HfN (hafnium nitride) (Fm-3m), dissolved Fe, rich limits set by the pure elements or spontaneous vacancies, ignoring other compounds by RPBE on r²SCAN geometries (remark: not checked against measurements) -> equilibrium activation energy of diffusion as an interstitial, from its most stable site (Hf-rich) 4.63 eV, equilibrium activation energy of diffusion as an interstitial, from its most stable site (N-rich) 5.39 eV
WSi2 (I4/mmm), dissolved Fe, rich limits set by the pure elements or spontaneous vacancies, ignoring other compounds by RPBE on r²SCAN geometries (remark: not checked against measurements; may not be converged with the cell's size; this route is in doubt) -> equilibrium activation energy of diffusion as an interstitial, from its most stable site (W-rich) 5.13 eV, equilibrium activation energy of diffusion as an interstitial, from its most stable site (Si-rich) 6.04 eV
Ta (tantalum) (P42/mnm), dissolved Ag by PBEsol on r²SCAN geometries (remark: the same calculation in r2SCAN missed its lab check; this route is in doubt) -> equilibrium activation energy of diffusion as an interstitial, from its most stable site 4.63 eV
VN (vanadium nitride) (P-6m2), dissolved Cd, rich limits set by the pure elements or spontaneous vacancies, ignoring other compounds by DFT (r2SCAN) (remark: not checked against measurements; a structure wasn't relaxed in its final electronic state) -> equilibrium activation energy of diffusion as an interstitial, from its most stable site (V-rich) 10.32 eV, equilibrium activation energy of diffusion as an interstitial, from its most stable site (N-rich) 13.03 eV